Task: estimate the r2SCAN on rescaled PBEsol geometries result for (0001) cleavage through a layer of substitutional Au on Co sites in Co (P6_3/mmc, no. 194) (1 Au per 4 primitive in-plane unit cells (planar density 4.78 × 10¹⁴ cm⁻²), electrically neutral cell, fracture plane between layers initially 1.98 Å apart) (remark: not checked against measurements).
Answer: change in the rigid work of separation per Au atom (from the pure crystal's) -0.90 eV, peak traction (in rigid separation, estimated at PBEsol's peak opening) 29.3 GPa and relative change in the peak traction (from the pure crystal's, estimated at PBEsol's peak opening) -15.6 %